{"formula": "tetragonal PbPd2Y2", "sg": "P4/mbm", "case": "neutral palladium-on-lead antisite, 30-atom cell, from the pure elements", "xc": "MACE-MPA-0 (machine-learned potential)", "formation energy E_f [eV]": 0.12}
{"formula": "monoclinic Ge3STe2", "sg": "Cm", "case": "neutral hydrogen in an interstitial position, 24-atom cell, from the pure elements", "xc": "GGA-PBEsol", "formation energy E_f [eV]": 0.95}
{"formula": "alpha-tungsten trioxide", "sg": "P4/nmm", "case": "neutral oxygen vacancy defect (next to 2 W), 32-atom cell, O-rich", "xc": "GGA-PBEsol", "formation energy E_f [eV]": 3.66}
{"formula": "trigonal HfN3TiZr", "sg": "P3m1", "case": "neutral zirconium vacancy defect, 24-atom cell, from the pure elements", "xc": "MS2", "remark": "doubtful: it includes the strain energy of another functional's geometry", "formation energy E_f [eV]": 2.67}
{"formula": "monoclinic PZT 50/50", "sg": "Pm", "case": "neutral oxygen vacancy defect (next to 2 Zr), 30-atom cell, from the pure elements", "xc": "rSCAN", "remark": "doubtful: it includes the strain energy of another functional's geometry", "formation energy E_f [eV]": 5.62}
{"formula": "orthorhombic PdS2", "sg": "Pbca", "case": "neutral S-on-Pd antisite, 24-atom cell, Pd-rich", "xc": "DFT-LDA", "remark": "doubtful: it includes the strain energy of another functional's geometry", "formation energy E_f [eV]": 2.29}
{"formula": "tetragonal SbTeTh", "sg": "P4/nmm", "case": "neutral thorium vacancy defect, 24-atom cell, from the pure elements", "xc": "PET-OMat-S (machine-learned potential)", "formation energy E_f [eV]": 1.90}
{"formula": "monoclinic NbSi8TaTi2", "sg": "Cm", "case": "neutral silicon vacancy defect (site 3 of 6), 24-atom cell, from the pure elements", "xc": "vdW-DF2", "remark": "doubtful: it includes the strain energy of another functional's geometry", "formation energy E_f [eV]": -0.87}
{"formula": "monoclinic Ga5InN6", "sg": "Cm", "case": "neutral gallium vacancy defect (site 5 of 5), 36-atom cell, from the pure elements", "xc": "MACE-MPA-0 (machine-learned potential)", "formation energy E_f [eV]": 5.99}
{"formula": "L12 Rh3Th", "case": "neutral thorium-on-rhodium antisite, 32-atom cell, Th-rich", "xc": "GGA-PBEsol", "remark": "doubtful", "formation energy E_f [eV]": -0.03}
{"formula": "rhombohedral AlAsGa3P3", "sg": "R3m", "case": "neutral phosphorus vacancy defect (site 3 of 3), 32-atom cell, from the pure elements", "xc": "PBE+D3(BJ)", "remark": "doubtful: it includes the strain energy of another functional's geometry", "formation energy E_f [eV]": 3.34}
{"formula": "monoclinic ordered Sn0.2Ge0.4Si0.4", "sg": "Cm", "case": "neutral silicon vacancy defect (next to 3 Ge and 1 Si), 30-atom cell, from the pure elements", "xc": "MACE-MPA-0 (machine-learned potential)", "formation energy E_f [eV]": 1.21}
{"formula": "rhombohedral CdGe2O6Zn", "sg": "R3", "case": "neutral germanium vacancy defect (site 1 of 2), 40-atom cell, from the pure elements", "xc": "SevenNet-0 (machine-learned potential)", "formation energy E_f [eV]": 9.21}
{"formula": "InGaAl2N4", "sg": "Cm", "case": "neutral Ga vacancy (site 1 of 2), 32-atom cell, from the pure elements", "xc": "GGA-PBEsol", "formation energy E_f [eV]": 7.43}
{"formula": "IrWO5", "sg": "Amm2", "case": "neutral O vacancy (next to 2 Ir and 1 W), 28-atom cell, from the pure elements", "xc": "GGA-PBE", "formation energy E_f [eV]": 2.18}
{"formula": "monoclinic GeO8Ti3", "sg": "Cm", "case": "neutral oxygen vacancy defect (site 4 of 8), 36-atom cell, from the pure elements", "xc": "GGA-PBEsol", "formation energy E_f [eV]": 4.18}
{"formula": "TaMoSe4", "sg": "Cm", "case": "neutral Mo vacancy, 36-atom cell, from the pure elements", "xc": "r²SCAN", "remark": "doubtful: it includes the strain energy of another functional's geometry", "formation energy E_f [eV]": 4.16}
{"formula": "Sb4Se3Te3", "sg": "P-1", "case": "neutral Sb vacancy (site 2 of 2), 30-atom cell, from the pure elements", "xc": "PET-MAD-S 1.6+D3(BJ) (machine-learned potential)", "formation energy E_f [eV]": 1.38}
{"formula": "rhombohedral cesium calcium hydride", "sg": "R-3m", "case": "neutral oxygen in an interstitial position, under -1% of biaxial strain in the (111) plane (on the ordered crystal's own axes), 45-atom cell, from the pure elements", "xc": "GGA-PBE", "remark": "doubtful: it includes the strain energy of another functional's geometry", "formation energy E_f [eV]": -3.54}
{"formula": "cubic Fe3Sn", "sg": "Fm-3m", "case": "neutral tin vacancy defect, 32-atom cell, Sn-rich", "xc": "r²SCAN", "remark": "doubtful: it includes the strain energy of another functional's geometry", "formation energy E_f [eV]": -1.44}
{"formula": "orthorhombic ordered Sn0.75Si0.25O2", "sg": "Cmmm", "case": "neutral lithium in an interstitial position, 24-atom cell, from the pure elements", "xc": "PET-OMat-S (machine-learned potential)", "formation energy E_f [eV]": -1.12}
{"formula": "WMo3Te8", "sg": "Imm2", "case": "neutral Te vacancy (site 4 of 4), 24-atom cell, from the pure elements", "xc": "PET-OMAD-S (machine-learned potential)", "remark": "doubtful: it includes the strain energy of another functional's geometry", "formation energy E_f [eV]": 3.16}
{"formula": "tetragonal NbO4Ti", "sg": "I-4m2", "case": "neutral niobium vacancy defect, 30-atom cell, from the pure elements", "xc": "MACE-MPA-0 (machine-learned potential)", "formation energy E_f [eV]": 2.25}
{"formula": "tetragonal Al4Sr", "sg": "I4/mmm", "case": "neutral aluminum vacancy defect (5-fold site), 45-atom cell, Al-rich", "xc": "GGA-PBEsol", "remark": "doubtful", "formation energy E_f [eV]": 0.86}